Computed values

formula	theory	smallest As-O interatomic distance, central atom to ligand [angstrom]	maximum As-O distance between the central atom and its ligands [angstrom]	IAO partial charge of the central As atom [e]	QTAIM charge on the central As [e]
gaseous As(OtBu)3	PBE0-D3(BJ)	1.753	1.798	1.21	1.80
gaseous As(OSiMe3)3	PBE0-D3(BJ)	1.750	1.775	1.28	1.86